Calculated properties

Q: What does RPBE give for diffusion of the Al self-interstitial in bulk CsCl-type RhAl (remark: not checked against measurements)?
A: The activation barrier for migration is 0.18 eV.